First-principles data

When V2Ru2CoNiPt2 [Pmmm] (1 + 1 superlattice) is calculated with DFT (r2SCAN), the volumetric mass density is 13.02 g/cm³, the nearest-neighbor distance averaged over all atoms is 2.577 angstrom, the lattice parameter a is 3.584 angstrom, the unit cell dimension b is 3.704 angstrom, the lattice parameter c is 7.799 angstrom and the mean nearest-neighbour (NN) distance of nickel for a coordination number of 12 is 2.647 angstrom.